DFT results

amorphous indium-gallium oxide (1:5 In:Ga), Ga atom (bonded to 5 O; 2.47 Å from the defect) at interstitial H (charge -1; as a hydroxyl; nearest metals Ga at 2.5 Å, In at 2.7 Å, Ga at 2.7 Å, Ga at 2.9 Å and Ga at 2.9 Å) | DFT-r2SCAN (remark: not checked against measurements; a learned potential made the glass; metals trap two of the electrons, and in HSE06 such forms are almost never as stable as charge +1; without the cell's charged background, about 0.2 eV higher per unit of positive charge; with the core hole its sign may differ) | ΔEB(Ga 1s, initial state) with respect to the pristine-film Ga average: -0.22 eV | initial-state ΔBE(Ga 1s) vs. the same atom without the defect: 0.05 eV